First-principles data

α-quartz germanium dioxide (space group P3121, #152), yttrium replacing germanium neighboring aluminum replacing germanium, charge -1, spin 1/2, about C1 symmetry, nucleus: Ge with 4 O at 1.71 to 1.75 Å, 3.58 Å from the atom with the most spin; DD-PBE0 on HSE06 geometries; germanium-73 quadrupole coupling constant (QCC): 23.5 MHz; integrated spin magnetization in the atom's Voronoi volume: -0.001 electrons